Computed values

We ran GGA-PBEsol on Sn<sub>2</sub>PdAg<sub>3</sub>Zr<sub>2</sub> (space group No. 224) (remark: doubtful: the cell and its end members may not have kept one structure) and found that its enthalpy of mixing ΔH<sub>mix</sub> from the Fm-3m end members ZrPd<sub>2</sub>Sn and ZrAg<sub>2</sub>Sn is -5.222 meV per atom.